First-principles data

low-density a-InGaZnO₄ (ρ = 4.75 g/cm³), O atom (bonded to 1 In, 1 Ga and 1 Zn at 1.82 to 2.05 Å), pristine, quenched model 3 by HSE06 on r²SCAN geometries (remark: such values missed their lab check; a learned potential made the glass) -> quadrupole coupling C_Q of ¹⁷O 5.22 MHz